Computed values

In$_{31}$N$_{32}$Ti [No. 221] by r2SCANh → computed band gap 0.00 eV
NSn$_{2}$Ti$_{6}$ [No. 164] by r2SCAN (remark: the magnetic order is undecided) → net magnetic moment 0.00 μB/atom
AsGaSc$_{2}$ [No. 63] by r2SCAN → bulk modulus 84 GPa
CuSiZr$_{4}$ [No. 124], (111) surface by r2SCAN → surface energy 1.95 J/m2
Cu$_{2}$HgS$_{4}$Si [No. 31], Ag dopant on a Cu site by the study of a defect (r2SCAN, against HSE06's band edges) → defect's formation energy in mid-gap, under the growth that favours it 0.18 eV
Cu2CdSiSe4 [I-42m] by HSE06 → computed least direct gap 1.53 eV, computed band gap with spin-orbit coupling 1.45 eV
BTe [No. 194] by HSE06 → computed least direct gap 3.10 eV
Cd$_{8}$HgMg$_{15}$Se$_{16}$Te$_{8}$ [No. 1], ($\bar{1}$11) surface by r2SCAN → surface energy 0.37 J/m2